First-principles data

InAlO3 in R3m by DFT (PBEsol) → average electron effective mass 0.26 m_e
LaSc$_2$H$_3$At$_6$ in Cm by r2SCAN meta-GGA (remark: doubtful) → average electron effective mass 1.31 m_e